Computed values

According to HSE, a Ge<sub>3</sub>Si(11-20) slab (space group P3m1) (11.9 Å film, hydrogen-capped) has a calculated smallest direct gap of 1.796 eV.

According to HSE06@PBE, the (101) facet of GaNaTe2 (space group I4/mcm) (15.5 Å film) has a calculated smallest direct gap of 1.395 eV.